Ag₅CdSn₂ (Pmm2, No. 25) | PBE | DOS near E_F (about ±0.2 eV): 0.247 states/eV per atom